Simulation summary

OH-terminated m-ZrO$_{2}$($\bar{1}$11) (4.5 bridging OH nm⁻²), surface Zr atom (bonded to 6 O, and to O of the adsorbate; 1.6 Å below the adsorbate-free surface's top heavy atom) beside intact adsorbed butanal, at a coverage of 0.75/nm² | r2SCAN+rVV10 (remark: a bond of the surface opens) | shortest bond length Zr-O 2.09 Å | longest bond length Zr-O 2.35 Å | bond length Zr-O (to the adsorbate) 2.05 Å